Simulation summary

r²SCAN gives beta-K2SO4-type barium orthosilicate a rms displacement at 298 K (Ba, a) of 0.082 Å, a rms displacement at 298 K (Ba, b) of 0.098 Å, a rms displacement at 298 K (Ba, c) of 0.096 Å, a rms displacement at 298 K (Si, a) of 0.071 Å, a rms displacement at 298 K (Si, b) of 0.075 Å and a rms displacement at 298 K (Si, c) of 0.074 Å. r2SCAN+rVV10 gives Ag$_2$SnCl$_6$ (space group R-3, No. 148) a rms displacement at 298 K (Ag, c) of 0.307 Å, a rms displacement at 298 K (Ag, perpendicular to c) of 0.152 Å, a rms displacement at 298 K (Sn, c) of 0.137 Å, a rms displacement at 298 K (Sn, perpendicular to c) of 0.118 Å, a rms displacement at 298 K (Cl, c) of 0.161 Å and a rms displacement at 298 K (Cl, perpendicular to c) of 0.150 Å. r²SCAN gives TlPt$_2$Se$_3$ (space group P-3m1, No. 164) a rms displacement at 298 K (Tl, c) of 0.130 Å, a rms displacement at 298 K (Tl, perpendicular to c) of 0.142 Å, a rms displacement at 298 K (Pt, c) of 0.132 Å, a rms displacement at 298 K (Pt, perpendicular to c) of 0.084 Å, a rms displacement at 298 K (Se, c) of 0.129 Å and a rms displacement at 298 K (Se, perpendicular to c) of 0.095 Å. r²SCAN gives lanthanum dicyanamide (space group Cmcm, No. 63) a rms displacement at 298 K (La, a) of 0.081 Å, a rms displacement at 298 K (La, b) of 0.113 Å, a rms displacement at 298 K (La, c) of 0.119 Å, a rms displacement at 298 K (C, a) of 0.126 Å, a rms displacement at 298 K (C, b) of 0.143 Å and a rms displacement at 298 K (C, c) of 0.147 Å. r²SCAN gives La$_2$SeSF$_2$ (space group P4mm, No. 99) a rms displacement at 298 K (F, c) of 0.096 Å and a rms displacement at 298 K (F, perpendicular to c) of 0.102 Å. r2SCAN+rVV10 gives Ga$_4$Sb$_3$As (space group I-42m, No. 121) a rms displacement at 298 K (Ga, c) of 0.103 Å, a rms displacement at 298 K (Ga, perpendicular to c) of 0.103 Å, a rms displacement at 298 K (Sb, c) of 0.095 Å, a rms displacement at 298 K (Sb, perpendicular to c) of 0.096 Å, a rms displacement at 298 K (As, c) of 0.092 Å and a rms displacement at 298 K (As, perpendicular to c) of 0.094 Å. r2SCAN+rVV10 gives Na$_2$H$_2$P$_2$O$_6$·6H$_2$O (space group C2/c, No. 15) a rms displacement at 298 K (P, a) of 0.097 Å, a rms displacement at 298 K (P, b) of 0.108 Å, a rms displacement at 298 K (P, c) of 0.100 Å, a rms displacement at 298 K (O, a) of 0.135 Å, a rms displacement at 298 K (O, b) of 0.138 Å and a rms displacement at 298 K (O, c) of 0.140 Å. r2SCAN+U gives PbMn$_2$SnO$_8$ (space group Cmmm, No. 65) a rms displacement at 298 K (Pb, a) of 0.071 Å, a rms displacement at 298 K (Pb, b) of 0.060 Å, a rms displacement at 298 K (Pb, c) of 0.047 Å, a rms displacement at 298 K (Mn, a) of 0.054 Å, a rms displacement at 298 K (Mn, b) of 0.056 Å and a rms displacement at 298 K (Mn, c) of 0.055 Å. r²SCAN gives Sr$_2$La$_2$O$_5$ (space group Cmce, No. 64) a rms displacement at 298 K (Sr, a) of 0.072 Å, a rms displacement at 298 K (Sr, b) of 0.095 Å, a rms displacement at 298 K (Sr, c) of 0.097 Å, a rms displacement at 298 K (La, a) of 0.081 Å, a rms displacement at 298 K (La, b) of 0.069 Å and a rms displacement at 298 K (La, c) of 0.067 Å. r²SCAN predicts that AgBiOTe (space group P4/nmm, No. 129) has a rms displacement at 298 K (Ag, c) of 0.131 Å, a rms displacement at 298 K (Ag, perpendicular to c) of 0.130 Å, a rms displacement at 298 K (Bi, c) of 0.108 Å, a rms displacement at 298 K (Bi, perpendicular to c) of 0.150 Å, a rms displacement at 298 K (O, c) of 0.099 Å and a rms displacement at 298 K (O, perpendicular to c) of 0.098 Å. r2SCAN+rVV10 gives Ba$_5$CaTe$_6$ (space group C2/m, No. 12) a rms displacement at 298 K (Ba, a) of 0.115 Å, a rms displacement at 298 K (Ba, b) of 0.114 Å, a rms displacement at 298 K (Ba, c) of 0.115 Å, a rms displacement at 298 K (Ca, a) of 0.127 Å, a rms displacement at 298 K (Ca, b) of 0.126 Å and a rms displacement at 298 K (Ca, c) of 0.128 Å. r2SCAN+rVV10 gives CrSnSe3 (space group P21/m) a rms displacement at 298 K (Se, a) of 0.096 Å, a rms displacement at 298 K (Se, b) of 0.096 Å and a rms displacement at 298 K (Se, c) of 0.101 Å. r2SCAN+rVV10 gives Cs$_2$AgNbS$_4$ (space group Fddd, No. 70) a rms displacement at 298 K (Nb, a) of 0.099 Å, a rms displacement at 298 K (Nb, b) of 0.133 Å, a rms displacement at 298 K (Nb, c) of 0.138 Å, a rms displacement at 298 K (S, a) of 0.132 Å, a rms displacement at 298 K (S, b) of 0.165 Å and a rms displacement at 298 K (S, c) of 0.167 Å. r2SCAN+rVV10 gives LiAuI$_4$ (space group P2$_1$/c, No. 14) a rms displacement at 298 K (I, a) of 0.146 Å, a rms displacement at 298 K (I, b) of 0.164 Å and a rms displacement at 298 K (I, c) of 0.150 Å. r²SCAN predicts that Ca$_5$Ga$_6$O$_{14}$ (space group Cmc2$_1$, No. 36) has a rms displacement at 298 K (O, a) of 0.100 Å, a rms displacement at 298 K (O, b) of 0.102 Å and a rms displacement at 298 K (O, c) of 0.086 Å. r²SCAN gives vanadium digermanide (space group P6$_2$22, No. 180) a rms displacement at 298 K (V, c) of 0.062 Å, a rms displacement at 298 K (V, perpendicular to c) of 0.062 Å, a rms displacement at 298 K (Ge, c) of 0.064 Å and a rms displacement at 298 K (Ge, perpendicular to c) of 0.071 Å. r2SCAN+rVV10 predicts that K$_3$ScP$_2$ (space group Ibam, No. 72) has a rms displacement at 298 K (K, a) of 0.177 Å, a rms displacement at 298 K (K, b) of 0.177 Å, a rms displacement at 298 K (K, c) of 0.178 Å, a rms displacement at 298 K (Sc, a) of 0.111 Å, a rms displacement at 298 K (Sc, b) of 0.111 Å and a rms displacement at 298 K (Sc, c) of 0.098 Å. r²SCAN predicts that Gd3GaO6 (space group Cmc21) has a rms displacement at 298 K (Gd, a) of 0.066 Å, a rms displacement at 298 K (Gd, b) of 0.067 Å, a rms displacement at 298 K (Gd, c) of 0.065 Å, a rms displacement at 298 K (Ga, a) of 0.075 Å, a rms displacement at 298 K (Ga, b) of 0.068 Å and a rms displacement at 298 K (Ga, c) of 0.059 Å. r2SCAN+U gives BaV(SO4)2 (space group R-3) a rms displacement at 298 K (O, c) of 0.111 Å and a rms displacement at 298 K (O, perpendicular to c) of 0.099 Å. r²SCAN predicts that SrCdB$_2$O$_5$ (space group C2/c, No. 15) has a rms displacement at 298 K (B, a) of 0.080 Å, a rms displacement at 298 K (B, b) of 0.085 Å, a rms displacement at 298 K (B, c) of 0.080 Å, a rms displacement at 298 K (O, a) of 0.094 Å, a rms displacement at 298 K (O, b) of 0.106 Å and a rms displacement at 298 K (O, c) of 0.091 Å. r2SCAN+rVV10 gives BaAl$_2$Se$_2$S$_2$ (space group Cccm, No. 66) a rms displacement at 298 K (Se, a) of 0.098 Å, a rms displacement at 298 K (Se, b) of 0.127 Å, a rms displacement at 298 K (Se, c) of 0.100 Å, a rms displacement at 298 K (S, a) of 0.100 Å, a rms displacement at 298 K (S, b) of 0.103 Å and a rms displacement at 298 K (S, c) of 0.122 Å. r2SCAN+rVV10 gives Y$_2$SnSe$_4$ (space group C2/m, No. 12) a rms displacement at 298 K (Se, a) of 0.116 Å, a rms displacement at 298 K (Se, b) of 0.103 Å and a rms displacement at 298 K (Se, c) of 0.102 Å. r²SCAN predicts that Sr$_3$CaIr$_2$O$_9$ (space group P2$_1$/c, No. 14) has a rms displacement at 298 K (Sr, a) of 0.090 Å, a rms displacement at 298 K (Sr, b) of 0.092 Å, a rms displacement at 298 K (Sr, c) of 0.088 Å, a rms displacement at 298 K (Ca, a) of 0.067 Å, a rms displacement at 298 K (Ca, b) of 0.069 Å and a rms displacement at 298 K (Ca, c) of 0.068 Å. r2SCAN+rVV10 predicts that BaSrMgAs$_2$ (space group Cmc2$_1$, No. 36) has a rms displacement at 298 K (Ba, a) of 0.098 Å, a rms displacement at 298 K (Ba, b) of 0.119 Å, a rms displacement at 298 K (Ba, c) of 0.095 Å, a rms displacement at 298 K (Sr, a) of 0.109 Å, a rms displacement at 298 K (Sr, b) of 0.104 Å and a rms displacement at 298 K (Sr, c) of 0.113 Å. r²SCAN gives In2CrS4 (space group Imma) a rms displacement at 298 K (In, a) of 0.109 Å, a rms displacement at 298 K (In, b) of 0.096 Å, a rms displacement at 298 K (In, c) of 0.105 Å, a rms displacement at 298 K (Cr, a) of 0.101 Å, a rms displacement at 298 K (Cr, b) of 0.093 Å and a rms displacement at 298 K (Cr, c) of 0.110 Å. r2SCAN+rVV10 predicts that CsLuCdTe$_3$ (space group Cmcm, No. 63) has a rms displacement at 298 K (Cs, a) of 0.150 Å, a rms displacement at 298 K (Cs, b) of 0.144 Å, a rms displacement at 298 K (Cs, c) of 0.180 Å, a rms displacement at 298 K (Lu, a) of 0.104 Å, a rms displacement at 298 K (Lu, b) of 0.132 Å and a rms displacement at 298 K (Lu, c) of 0.107 Å. r2SCAN+rVV10 predicts that Ag$_2$MgGeTe$_4$ (space group I-42m, No. 121) has a rms displacement at 298 K (Te, c) of 0.138 Å and a rms displacement at 298 K (Te, perpendicular to c) of 0.147 Å. r2SCAN+U predicts that GaCrV$_2$O$_6$ (space group R3, No. 146) has a rms displacement at 298 K (O, c) of 0.074 Å and a rms displacement at 298 K (O, perpendicular to c) of 0.067 Å. r2SCAN+U predicts that NaNiAsO$_4$ (space group R-3, No. 148) has a rms displacement at 298 K (Na, c) of 0.098 Å, a rms displacement at 298 K (Na, perpendicular to c) of 0.272 Å, a rms displacement at 298 K (Ni, c) of 0.104 Å, a rms displacement at 298 K (Ni, perpendicular to c) of 0.070 Å, a rms displacement at 298 K (As, c) of 0.073 Å and a rms displacement at 298 K (As, perpendicular to c) of 0.077 Å. r²SCAN gives SrAl4O7 (space group C2/c) a rms displacement at 298 K (O, a) of 0.092 Å, a rms displacement at 298 K (O, b) of 0.086 Å and a rms displacement at 298 K (O, c) of 0.083 Å. r2SCAN+U gives columbite-type nickel metavanadate (space group Pbcn, No. 60) a rms displacement at 298 K (Ni, a) of 0.070 Å, a rms displacement at 298 K (Ni, b) of 0.071 Å, a rms displacement at 298 K (Ni, c) of 0.063 Å, a rms displacement at 298 K (V, a) of 0.063 Å, a rms displacement at 298 K (V, b) of 0.061 Å and a rms displacement at 298 K (V, c) of 0.061 Å. r²SCAN gives SrAg2RuF8 (space group P2/m) a rms displacement at 298 K (Ag, a) of 0.172 Å, a rms displacement at 298 K (Ag, b) of 0.116 Å, a rms displacement at 298 K (Ag, c) of 0.119 Å, a rms displacement at 298 K (Sr, a) of 0.117 Å, a rms displacement at 298 K (Sr, b) of 0.096 Å and a rms displacement at 298 K (Sr, c) of 0.121 Å.